Computed values

With RPA@r²SCAN, we obtain for CoCN2 [P63/mmc] a formation energy of 0.4 eV per atom.

With MACE-MPA-0 (machine-learned potential), we obtain for Ti2W3 [R-3m] (+2% biaxial strain in the (0001) plane) a lowest optical phonon at the zone centre (negative if imaginary) of 134.2 cm⁻¹.

With DFT-PBEsol, we obtain for Rh3Sn [Pm-3m] a lowest optical phonon at the zone centre (negative if imaginary) of 124.6 cm⁻¹, an electron-phonon coupling constant λ of 0.555 and an electrons' mean free path at 300 K of 3.808 nm.

Calculations on anti-CdI2-type Ti2O [P-3m1] (+2% uniaxial strain along [1-100]) with HISS (remark: without LO-TO splitting) yield a highest zone-center phonon frequency of 508 cm⁻¹.

With DFT-PBEsol, we obtain for Cs4AuCuAs2 [C2/m] (remark: without LO-TO splitting) a highest zone-center phonon frequency of 267 cm⁻¹.

With BLYP, we obtain for GaAlN2 [I-42d] (remark: doubtful: it includes the strain energy of another functional's geometry) a formation energy of -0.9 eV per atom.

With PET-OMAD-S (machine-learned potential), we obtain for Ga5Al3Sb8 [R3m] a mean lattice thermal conductivity at 300 K of 22.34 W/(m K), a lattice thermal conductivity across the c axis at 300 K of 24.61 W/(m K), a lattice thermal conductivity along the c axis at 300 K of 17.80 W/(m K) and a mean lattice thermal conductivity at 300 K with a single isotope of each element of 22.72 W/(m K).

With DFT-PBEsol, we obtain for Y2AlN3 [P-3m1] an elastic constant C33 of 378.8 GPa, an elastic constant C44 of 109.5 GPa, a Poisson's ratio (Hill average) of 0.278, a longitudinal speed of sound in a polycrystal of 7.538 km/s, a transverse speed of sound in a polycrystal of 4.182 km/s and an elastic Debye temperature of 600.9 K.

Calculations on In3Ga3As2Sb4 [Pmm2] with DFT-PBEsol yield a volume of 29 Å³ per atom.

With DFT-PBEsol, we obtain for Al4PAsSb2 [Pmm2] (remark: without LO-TO splitting) a highest zone-center phonon frequency of 391 cm⁻¹.

Calculations on CaPtGe [P63/mmc] with r²SCAN+SOC yield a density of states within about 0.2 eV of the Fermi level of 0.538 states/eV per atom.

With DFT (r2SCAN), we obtain for Y5InN6 [P2/m] (+2.4% biaxial strain in the (010) plane, other dimensions held) a lowest optical phonon at the zone centre (negative if imaginary) of 59.40 cm⁻¹.

With HISS, we obtain for Sn2Pb3S3Se2 [R-3m] (remark: doubtful) a mean electron effective mass of 0.13 electron masses.

Calculations on MnFe5P [P4/mmm] with hybrid DFT (HSE06) (remark: doubtful: the cell isn't fully relaxed) yield a net magnetic moment of 2.8 μB per atom.

Calculations on Ir2Si [Fm-3m] with DFT (r2SCAN) yield an elastic constant C44 of 41.36 GPa, a Poisson's ratio (Hill average) of 0.379, a longitudinal speed of sound in a polycrystal of 4.921 km/s, a transverse speed of sound in a polycrystal of 2.173 km/s and an elastic Debye temperature of 297.5 K.

Calculations on BaBiSe3 [Imma] with DFT-PBEsol yield a formation energy of -0.9 eV per atom.

Calculations on Hf2TiSe6 [C2/m] with HSE12 yield a calculated smallest direct gap of 0.988 eV.

Calculations on MgCdSe2 [I-42d] with DFT (LDA) yield a formation energy of -0.9 eV per atom.

With CHGNet 0.3.0 (machine-learned potential), we obtain for CuInSSe [I212121] (-2.25% uniaxial strain along [001], other dimensions held) (remark: without LO-TO splitting) a highest zone-center phonon frequency of 238 cm⁻¹.

With hybrid DFT (HSE06), we obtain for LiScPtSi [F-43m] (+2% biaxial strain in the (001) plane, other dimensions held) a calculated band gap of 1.5 eV.

With MACE-MPA-0 (machine-learned potential), we obtain for TiAg2Au [I4/mmm] a shear modulus (Hill average) of 36.65 GPa, a Young's modulus (Hill average) of 99.08 GPa, an elastic constant C11 of 137.4 GPa, an elastic constant C12 of 103.3 GPa, an elastic constant C13 of 95.61 GPa and an elastic constant C33 of 139.6 GPa.

With DFT (r2SCAN), we obtain for LaLu3N2Se2F2 [Cm] a calculated band gap of 2.0 eV.

Calculations on Sc2InAlN4 [P4mm] with HISS yield a calculated smallest direct gap of 2.064 eV and a hole mass (harmonic mean over directions) of 0.560 m_e.

Calculations on LiSrBi [P63/mmc] with DFT-PBEsol yield a mean electron effective mass of 0.33 electron masses.